Calculated properties

According to harmonic transition-state theory on rev-vdW-DF2, the reaction Nb(CH3O)3* → Nb(CH3O)2* + CH3O* on Si-terminated NbSi2(10-12) (remark: this method missed its lab check on barriers; the surface itself rearranges) has a lg(k_fwd/s⁻¹) at 200 °C of 10.2, a lg(k_fwd/s⁻¹) at 300 °C of 10.7, a lg(k_fwd/s⁻¹) at 400 °C of 11.0 and a log10 of the reverse reaction rate per site in s⁻¹ at unit coverages and 300 °C of 6.3.
At the harmonic transition-state theory on rev-vdW-DF2 level, Rh(111): cyclo[CH2CH2CH2CH2CH2CH2CH2CH2]* → cyclo[CH2CH2CH2CH2CH2CH2CH2CH]* + H* (remark: this method missed its lab check on barriers) shows a lg(k_fwd/s⁻¹) at 200 °C of 7.1, a lg(k_fwd/s⁻¹) at 300 °C of 8.1, a lg(k_fwd/s⁻¹) at 400 °C of 8.9, a log10 of the reverse reaction rate per site in s⁻¹ at unit coverages and 300 °C of 8.3 and a common logarithm of the reaction probability per molecule striking the surface from the gas at 300 °C of -0.9.